Simulation summary

compound; space group; case; functional; remark; result
polar Pca2₁ phase of ZrO2 with 6.25 cat.% Ga and compensating vacancies on 1.56% of O sites; -; (001) layer under equibiaxial strain of -1%, one Zr30Ga2O63 special quasi-random cell, domain-wall-free switching with interchange of spacer and polar sublayers; r²SCAN; "the same calculation in r2SCAN+rVV10 missed its lab check; real films switch at far lower fields"; "intrinsic coercive field from max. dE/dP along the path, forward switching 4.9 MV/cm; intrinsic switching field from the maximum slope of the energy path, backward 2.9 MV/cm"
α-cristobalite SiO2(101) slab bearing 4.9 single silanols (≡Si-OH) per square nanometer of surface; -; "band of the Si-O stretch of OH bonded to Si (mixed with the bend of OH bonded to Si; motion of the slab's own bonds; the higher in wavenumber of 2 such; 5 modes per cell) at the reacting site after the step O-MoOCl3* + H → O-MoOCl2* + HCl (earlier: MoOCl4 binds at O-H and loses Cl as HCl), 1.6 nm² per periodic cell"; rev-vdW-DF2; "not checked against measurements; the product may have lower forms"; integrated IR absorption intensity per cell, polarised along the surface normal 6.4 km/mol
GaN; -; Ag_Ga, charge -2, atom: N with 3 Ga at 1.86 to 1.87 Å and 1 Ag at 2.26 Å, 2.3 Å from the defect; r2SCAN ΔSCF; such values missed their lab check; "N 1s core-level binding energy shift from the defect-free crystal -1.74 eV; N 1s BE shift due to initial-state effects, relative to the perfect lattice -1.70 eV; final-state term of the N 1s CLS (referenced to the defect-free bulk) -0.04 eV"
Si3H8 on Ni-terminated δ-Ni2Si(100) (b < a < c setting) with 13.4 Si nm⁻² preadsorbed; -; slab cell with a surface area of 1.05 nm²; r2SCAN+rVV10//rev-vdW-DF2; "the same calculation in rev-vdW-DF2 missed its lab check on clean surfaces; an adsorbate has partly split; it may split as it lands; it binds differently on the clean surface"; ΔΔE_ads vs. clean surface (positive = weaker binding) 3.35 eV
adsorbate-free rutile-type GeO2(110); -; ordered monolayer of the thiol C6H6S (R-SH → RS* + H*, R = phenyl, H* on a surface anion), grafting density 3.74 molecules/nm², 2 per simulation cell; optB88-vdW on rev-vdW-DF2 geometries; "this kind of calculation missed its lab check; sensitive to the slab's thickness; such changes were mostly too negative"; ΔΦ (vacuum level shift, no band bending) -1.91 eV
MoI2* → MoI* + I* on the Si-terminated Mo5Si3(110) surface; -; -; r2SCAN+rVV10//rev-vdW-DF2; this method puts whole depositions too far uphill; reaction energy for separately adsorbed reactants and products 0.64 eV
4H-SiC; P63mc; F at an interstitial site next to vanadium at the Si position, 4H polytype, charge -1, spin 1/2, on the hexagonal site of Si, about Cs symmetry, nucleus: Si with 4 C at 1.85 to 1.90 Å, 3.1 Å from the atom with the most spin, mean of 2 alike; HSE06; "a mean over unlike nuclei or directions; the isotropic part lacks core polarization"; "²⁹Si principal hyperfine coupling constant (smallest in magnitude) -22.8 MHz; intermediate-magnitude principal value of the ²⁹Si hyperfine tensor -23.3 MHz; ²⁹Si HF tensor principal value Aii (largest in magnitude) -27.8 MHz"
bare Si0.5Ge0.5(100), with buckled dimers (p(2×2)); -; etch step CH3Cl(g) → CH3 (on 1 Ge) + Cl (on 1 Si) (CH3Cl breaking its C-Cl bond), 1.22 nm² cell; r2SCAN+rVV10; one random arrangement of the alloy; "scissile Cl–C bond length in the transition structure 2.12 Å; lower limit of the transition-state imaginary vibrational frequency 388 cm-1"
gallium zinc oxide (amorphous, 1 Ga per 1 Zn); -; "Ga atom (bonded to 4 O; 3.97 Å from the defect) at interstitial H (charge -1; as a hydroxyl; nearest metals Ga at 2.5 Å, Zn at 2.6 Å, Zn at 2.7 Å, Ga at 2.7 Å and Ga at 3.6 Å)"; r²SCAN; "such values missed their lab check; a learned potential made the glass; metals trap two of the electrons; includes a lasting rearrangement of the glass"; "⁷¹Ga NMR quadrupolar coupling parameter C_Q -8.5 MHz; asymmetry ηQ of the quadrupole coupling tensor 0.79"
SiH2Cl adsorbate on the CoSi(100) slab with mixed Co–Si termination and a pre-existing adlayer of 3.4 CO units per nm²; -; slab cell with a surface area of 1.17 nm²; rev-vdW-DF2; this method missed its lab check on clean surfaces; "formation energy E_f with respect to gaseous SiH4, HCl and H2 -2.34 eV; ΔΔE_ads vs. clean surface (positive = weaker binding) -0.06 eV"
Sc adatom on free-standing 1H-WS2 monolayer with a WS_3 vacancy cut from the upper face, one W removed with three of its S neighbours; -; adsorption minimum, atom coming from beneath the sheet; r2SCAN+rVV10; this method missed its lab check; z (mid-plane of the sheet = 0) -1.19 Å
bare Rh(111); -; "band of the skeletal bend at CH bonded to two C and Rh (the 2nd highest in wavenumber of 3 such; 2 modes per cell) at the reacting site before the step C5H5* + H* → CpH (earlier: CpH dissociates at a bond to H), 1.0 nm² cell"; PBEsol; such values missed their lab check in r2SCAN+rVV10; mean harmonic wavenumber weighted by IR intensity 592 cm-1
theta-Al2O3; C2/m; V_O, O site type: 3 × Al at mean 1.79 Å, spin polarization 0 μB at q = 0 and 1 μB at q = -1; HSE06 + one-dimensional multiphonon theory; such values missed their lab check badly, and real capture can be far faster; "electron trapping cross-section at 300 K, direct multiphonon mechanism, trap charge 0 before capture 1.9e-18 cm²; electron trapping cross-section at 150 K, direct multiphonon mechanism, trap charge 0 before capture 1.2e-19 cm²; electron trapping cross-section at 450 K, direct multiphonon mechanism, trap charge 0 before capture 1.3e-17 cm²; nonradiative electron capture coefficient at 300 K, direct multiphonon emission, for a center initially in charge state 0 3.5e-11 cm³/s; thermal activation energy of σn near 300 K, electron capture at q = 0 0.13 eV"
monoclinic HfO2; -; (Si_Hf–Si_Hf) defect complex, total magnetic moment 1 μB for q = -1 and 0 μB for q = -2; r²SCAN; "one charge is never the lowest (negative U); this method missed its lab check"; "charge-state transition level (-/2-) referenced to the VBM 4.05 eV; charge-state transition level (-/2-) under the CBM 0.53 eV"
*Al(CH3)Cl decomposition to *AlCl + *CH3 over the Al-terminated (110) facet of Al3Ta already covered by 9.3 C adatoms per nm²; -; slab cell with a surface area of 1.4 nm²; rev-vdW-DF2; "this method missed its lab check on clean surfaces' barriers; the layer has a lower arrangement that the search missed; the surface itself rearranges; the search may have missed a lower arrangement of the layer; may include a further rebuilding of the surface; the clean surface was searched harder than the layer; only an estimate, as no saddle converged"; ΔEa,app (covered − clean), with gas-phase reference states -1.48 eV
gaseous SnMe2(NH2); -; name: amidodimethyltin; binary-encounter-Bethe (BEB) theory on G0W0 levels//ωB97X-D3(BJ); not checked against measurements; "Maxwellian electron-impact ionization rate coefficient at Te = 2 eV 7.7e-16 m³/s; Maxwellian electron-impact ionization rate coefficient at Te = 3 eV 4.7e-15 m³/s; Maxwellian electron-impact ionization rate coefficient at Te = 5 eV 2.5e-14 m³/s; Maxwellian electron-impact ionization rate coefficient at Te = 10 eV 1.1e-13 m³/s"